Simulation summary

Compound; Symmetry; System; Functional; Remark; Result
F-covered bixbyite In₂O₃(111) with 3.4 F atoms per nm²; -; reaction In(CH3COO)2* + F* + CH3COOH(g) → In(CH3COO)3* + HF(g) at a top In atom (originally bonded to 3 O and 3 F), 1.78 nm² surface cell; r²SCAN+rVV10; "not checked against measurements; a state may be metastable"; ΔE_rxn for the ligand-uptake step -0.14 eV
rearranged form of amorphous SiO2 with F; -; one impact of a neutral 50 eV Ar atom, incident along the normal, aimed at a point 0.1 Å from the highest Si atom, on a line that passes 0.89 Å from F 0.8 Å above the top and 0.10 Å from Si 0.4 Å below the top, slab at 0 K, depths below the host's highest atom, negative above it; r²SCAN molecular dynamics; "one trajectory, not a mean; a learned potential made the glass"; "depth of the incident particle at 25.6 fs -0.84 Å; depth of the incident particle at 38.6 fs -0.68 Å; depth of the incident particle at 51.2 fs -0.87 Å; depth of the incident particle at 62.7 fs -1.09 Å; depth of the incident particle at 74.7 fs -1.33 Å"
bare MgO(100); -; "F atom (bonded to B, and to Mg of the surface; one of 2 alike) of intact adsorbed BF3, coverage 0.71 per nm²"; PBEsol ΔSCF on r²SCAN+rVV10 geometries; not checked against measurements; F 1s core-electron binding energy shift (ΔCEBE) relative to F bound to B in an isolated BF₃ molecule -3.79 eV
vitreous HfSiO₄; -; reaction Si-O + CH3OH → Si-OCH3 + H-O of one molecule with one Si-O bond, at a single typical bond 1.63 Å long, where the attacked silicon has 4 Si–O bonds and the leaving oxygen has 1 O–Si and 1 O–Hf bonds 137° apart; rev-vdW-DF2 on r²SCAN+rVV10 geometries; "not checked against measurements; a learned potential made the glass; other bonds change too; the search is unsure in glasses with a metal"; initial-state energy (molecule next to the bond) referenced to the free gas and the bare glass 0.32 eV
Ta2C; P-3m1; Fe migration by the vacancy mechanism, on Ta's site, paired with a vacancy of Ta; PBEsol on r²SCAN geometries; -; magnetic moment of Fe in the lowest-energy state 1.82 Bohr magnetons
5-atom In nanocluster on a single-layer 1T-SnS₂ nanosheet; -; most stable isomer not lying flat on the surface; r²SCAN+rVV10; -; "minimum intra-cluster In-In bond length 3.14 Å; minimum distance to surface S atoms 2.69 Å; net Bader charge of the cluster 2.71 e; m_s of the cluster (Hirshfeld, net) 0.0 Bohr magnetons; cluster adhesion energy referenced to the unrelaxed gas-phase cluster in its supported shape (positive means bound) 5.61 eV"
the aqueous oxidation of the Si-Ge bond of SiF3-Ge(SiH3)3 (a cluster model of SiGe) by peracetic acid; -; 3 further explicit waters, etchant at 1 mol/L, an alternative to the lowest path found, multistep oxidation; ωB97M-V/SMD//B3LYP-D4; "this method missed its lab check; ωB97M-V's barriers for Ge and SiGe are far above those from measured etch rates"; free energy of activation ΔG_act (25 °C, max. rise from reactants or any prior minimum) 47.2 kJ/mol
an O vacancy near the interface of amorphous La2O3 on amorphous SiO2; -; 2.4 Å into the amorphous La2O3 from interface 1; r²SCAN; "one site in one model; the glass itself may hold the carrier; the same calculation in HSE06 missed its lab check"; (+1/0) charge transition level above the VBM of amorphous La₂O₃ 3.18 eV
tetragonal P42/nmc HfO₂ co-doped with Y on 3.12% of cation sites and F on 1.56% of anion sites; -; stress-free, Hf₃₁YO₆₃F SQS supercell, one configuration; r²SCAN+rVV10; -; "effective coordination number of Hf 6.6; mean bond distance of Hf to its bonded neighbours 2.137 Å; mean bond distance of O to its bonded neighbours 2.140 Å"
α-alumina; -; C_O, total magnetic moment 1 μB for q = +5 and 0 μB for q = +4, metastable configuration at q = +4; r²SCAN; "it has rearranged away from the named sites; one charge is never the lowest (negative U); the same atoms are lower as another defect; an unsure charge correction; one charge would lose its carrier to a band; from an extrapolated curve; such values missed their lab check"; "relaxation energy in charge state +5, from the equilibrium geometry of charge state +4 1.73 eV; S (q = +5, from the q = +4 geometry) 31"
Si(100)-(2×1):H,OH (one of each per dimer, OH at the same end of every dimer in a row); -; band of the bend of OH bonded to Si (one mode per cell) at the reacting site after the step O-H* + MoO2Cl2 → O-MoO2Cl* + HCl, cell area 1.2 nm²; r²SCAN+rVV10; the product may have lower forms; harmonic frequency with H replaced by D 661 cm-1
cleavage of ZrCl₃* into ZrCl₂* + Cl* on a D0₂₃ ZrAl₃(110) slab terminated by Al; -; -; RPBE//rev-vdW-DF2; this method puts whole depositions too far uphill; Δ_rE for separately adsorbed species -0.35 eV